{"formula": "SiC (silicon carbide)", "sg": "P-6m2", "xc": "revPBE", "remark": "doubtful: it includes the strain energy of another functional's geometry", "energy difference ΔE with respect to the zincblende phase [meV per atom]": 1300}
{"formula": "BP (boron phosphide)", "sg": "P63/mmc", "xc": "r2SCAN meta-GGA", "remark": "doubtful: it includes the strain energy of another functional's geometry", "energy difference ΔE with respect to the zincblende phase [meV per atom]": 1337}
{"formula": "ZnSe (zinc(II) selenide)", "sg": "P63/mmc", "xc": "r²SCAN+D3(BJ)", "remark": "doubtful: it includes the strain energy of another functional's geometry", "energy difference ΔE with respect to the zincblende phase [meV per atom]": 304.9}
{"formula": "layered hexagonal AlN", "sg": "P63/mmc", "case": "started as P63/mmc", "xc": "LDA (VWN)", "remark": "doubtful: it includes the strain energy of another functional's geometry", "energy difference ΔE with respect to the zincblende phase [meV per atom]": 68.17}
{"formula": "GaP (gallium(III) phosphide)", "sg": "P63/mmc", "xc": "revPBE", "remark": "doubtful: it includes the strain energy of another functional's geometry", "energy difference ΔE with respect to the zincblende phase [meV per atom]": 468.1}
{"formula": "rock-salt cadmium(II) sulfide", "sg": "Fm-3m", "case": "started as rocksalt", "xc": "PET-OMAD-S+D3(BJ) (machine-learned potential)", "energy difference ΔE with respect to the zincblende phase [meV per atom]": 19.40}
{"formula": "rock-salt beryllium sulphide", "xc": "PET-OMAD-S+D3(BJ) (machine-learned potential)", "energy difference ΔE with respect to the zincblende phase [meV per atom]": 459.0}
{"formula": "InP (indium(III) phosphide)", "sg": "P-6m2", "xc": "PET-MAD-S 1.6 (machine-learned potential)", "energy difference ΔE with respect to the zincblende phase [meV per atom]": 488.0}
{"formula": "rock-salt gallium(III) arsenide", "xc": "DFT (PBE)", "remark": "doubtful: it includes the strain energy of another functional's geometry", "energy difference ΔE with respect to the zincblende phase [meV per atom]": 327.2}